formula; space group; system; theory; remark; surface energy σ [J/m^2]; experiment
wurtzite aluminium arsenide; P6_3mc, hexagonal; (10-10) slab, t_film = 14.0 Å; PBE+D3(BJ); doubtful: it includes the strain energy of another functional's geometry; 0.85; -
MoTaN; P4/nmm, tetragonal; (100) slab, t_film = 6.2 Å; PET-MAD-S 1.6 (machine-learned potential); -; 3.35; -
GeSiN2O; Cc, monoclinic; (010) slab, t_film = 8.5 Å; GGA-PBE; doubtful: it includes the strain energy of another functional's geometry; 1.75; -
Ru2TiTa; P4/mmm, tetragonal; (110) slab, t_film = 8.7 Å; GGA-PBEsol; -; 2.54; -
Tl3Cl2I; P-6m2, hexagonal; (11-20) slab, t_film = 6.9 Å; MACE-MPA-0 (machine-learned potential); -; 0.13; -
NiRe3; P6_3/mmc, hexagonal; (0001) slab, t_film = 4.4 Å; PET-OMat-S (machine-learned potential); -; 2.73; -
hcp aluminium; P6_3/mmc, hexagonal; (10-10) slab, t_film = 7.4 Å; GGA-PBE; doubtful: it includes the strain energy of another functional's geometry; 0.80; Al (Fm-3m): mean surface energy = 0.98 J/m²
NiCoHfSi2; C2/m, monoclinic; (010) slab, t_film = 5.5 Å; MACE-MPA-0 (machine-learned potential); -; 2.22; -
NiPdSi2; Pmc2_1, orthorhombic; (010) slab, t_film = 17.5 Å; r²SCAN; doubtful: it includes the strain energy of another functional's geometry; 1.85; -
rock-salt zinc monoxide; Fm-3m, cubic; (001) slab, t_film = 8.5 Å; MACE-MPA-0 (machine-learned potential); -; 0.68; -
α-quartz germanium oxide; -; (0001) slab, t_film = 9.4 Å; LDA; -; 1.15; -
fcc palladium; -; (001) slab, t_film = 9.8 Å; MEAM (force field); -; 1.73; Pd (fcc, Fm-3m): mean surface energy = 2.1 J/m²
MnP-type platinum monosilicide; -; (001) slab, t_film = 5.9 Å; GGA-PBE; doubtful: it includes the strain energy of another functional's geometry; 1.58; -
MoTa; Cmmm, orthorhombic; (100) slab, t_film = 11.2 Å; r²SCAN; doubtful: it includes the strain energy of another functional's geometry; 3.46; -
CdSiN2; R3m, rhombohedral; (11-20) slab, t_film = 9.5 Å; LDA; doubtful: it includes the strain energy of another functional's geometry; 0.72; -
AgPd3; I4/mmm, tetragonal; (100) slab, t_film = 3.9 Å; GGA-PBE; doubtful: it includes the strain energy of another functional's geometry; 1.39; -
O3-sodium cobalt oxide; -; (11-20) slab, t_film = 5.8 Å; WC; doubtful: it includes the strain energy of another functional's geometry; 1.84; -
CuSrP; P6_3/mmc, hexagonal; (11-20) slab, t_film = 4.1 Å; GGA-PBE; -; 0.82; -
Mg2AsCl; R3m, rhombohedral; (11-20) slab, t_film = 10.9 Å; LDA; doubtful: it includes the strain energy of another functional's geometry; 0.05; -
Ag2KSbTe4; I-42m, tetragonal; (100) slab, t_film = 11.0 Å; GGA-PBEsol; -; 0.17; -
calcium carbodiimide; R-3m, rhombohedral; (11-20) slab, t_film = 5.6 Å; MACE-MPA-0 (machine-learned potential); -; 0.76; -
hexagonal zinc(II) sulfide; -; (11-20) slab, t_film = 3.8 Å; PBE+D3; doubtful: it includes the strain energy of another functional's geometry; 0.62; -
CuSn4; Ccce; (110) surface, 5.6 Å film; LDA; doubtful: it includes the strain energy of another functional's geometry; 0.55; -
MoW2; Fmmm, orthorhombic; (001) slab, t_film = 13.5 Å; GGA-PBEsol; doubtful: it includes the strain energy of another functional's geometry; 3.49; -